Compound & Space group & Functional & Partial DOS of Ca 3d states at E_F per eV and Ca atom & Partial DOS of Sc 3d states at E_F per eV and Sc atom & Partial DOS of Pt 5d states at E_F per eV and Pt atom \\
\hline
Ca1 Pt4 Sc3 & P4/mmm & r2SCAN meta-GGA & 0.24 & 0.53 & 0.21 \\